First-principles data

DFT (LDA) predicts that inverse Heusler Mn2CoSi has an electronic DOS in a window of about ±0.2 eV centered on the Fermi energy of 0.814 states/eV per atom, a ⟨vF⟩ of 1.354 10⁵ m/s, a spin polarisation near the Fermi level of 93.24 % and a maximum spin magnetic moment on a single atom of 2.434 μB.